* TiAs2O6F2 in P-3m1, No. 164: HSE06+D3 (remark: without LO-TO splitting) highest-frequency Γ mode without LO–TO splitting 1064 cm⁻¹
* In2GaAsSb2 in P3m1, No. 156, biaxial ε∥ = +1.5%, (0001) plane: r2SCAN out-of-plane strain normal to (0001) -0.789 %
* BaAuSi in P6_3/mmc, No. 194: PET-OMat-S (machine-learned potential) isotropic shear modulus μ (Hill approximation) 19.89 GPa, Hill-averaged Young's modulus 53.02 GPa, single-crystal elastic constant C11 91.90 GPa, single-crystal elastic constant C12 60.25 GPa, single-crystal elastic constant C13 27.45 GPa, single-crystal elastic constant C33 74.60 GPa
* Ca10CuAg in I4/mmm, No. 139, biaxial ε∥ = +2.4%, (110) plane: PBEsol (remark: without LO-TO splitting) highest-frequency Γ mode without LO–TO splitting 179 cm⁻¹
* Y2Sc2O in P4/mmm: AM05 density of states within about 0.2 eV of the Fermi energy 1.095 states/eV per atom
* In2SiO in R-3m, No. 166: HSE06 (remark: without LO-TO splitting) highest-frequency Γ mode without LO–TO splitting 515 cm⁻¹
* Mg3PBr3 in Pm, No. 6, at the lattice parameters of Mg3PCl3: r2SCAN static k value 6.0
* TiPt6Si4 in P-6m2, No. 187: PET-OMat-S (machine-learned potential) (remark: without LO-TO splitting) highest-frequency Γ mode without LO–TO splitting 454 cm⁻¹
* Hf3N4 in R-3m, No. 166: r2SCAN (remark: without LO-TO splitting) highest-frequency Γ mode without LO–TO splitting 736 cm⁻¹
* NiYSe in Amm2: LDA density of states within about 0.4 eV of the Fermi energy 0.502 states/eV per atom, maximum zone-centre phonon frequency ω_max of the modelled cell 298.7 cm⁻¹
* Si3Ge3N8 in R-3m, No. 166: PBEsol bulk modulus B0 273 GPa
* InVO4 in Cmcm, No. 63, ε = +1.6% along [100], all other strain components zero: DD-r2SCANH calculated VBM–CBM gap 5.82 eV
* MgCdTeS in Pm: HSE06 (remark: doubtful: it includes the strain energy of another functional's geometry) heat of formation -0.88 eV/atom
* Mg2GeSiP4 in I-4: PBEsol (remark: doubtful) average high-frequency dielectric constant 9.345, polarization-averaged long-wavelength refractive index 3.057
* PbHgS2 in Pmc21: HSE06 (remark: doubtful) orientationally averaged effective hole mass (harmonic average) 0.767 mₑ
* SrCa2O3 in P-3m1, at 3 GPa: MACE-MPA-0+D3(BJ) (machine-learned potential) cell volume per atom 14.4 A^3/atom
* Ir4P4Te3S in R3, No. 146: r2SCAN calculated VBM–CBM gap 1.18 eV
* Ba3HfZrTiO9 in P3m1: LDA CBM effective mass 0.64 mₑ
* B2 PdCu in Pm-3m, at 16 GPa: PET-OMAD-S (machine-learned potential) (remark: without LO-TO splitting) highest-frequency Γ mode without LO–TO splitting 264 cm⁻¹
* YHgGa2Al in F222, No. 22: HSE12 cell volume per atom 20.0 A^3/atom
* Hg2MgZn3S4Se2 in Pm, No. 6: r2SCANh (remark: doubtful: it includes the strain energy of another functional's geometry) HgZn2S2Se–HgMg2S2Se mixing energy (R3m endmembers as reference) 4.343 meV per atom
* Tl2Se5 in I4/m, No. 87: MS2 (remark: doubtful: it includes the strain energy of another functional's geometry) heat of formation -0.08 eV/atom
* Mg4SnSiO8 in I-4, No. 82: HSE06 calculated direct gap Eg,dir 4.697 eV
* HgGa2S2Se2 in C2, +4.5% shear strain between [100] and [010]: PET-OMat-S (machine-learned potential) strain energy 4.425 meV per atom, shear stress 1.221 GPa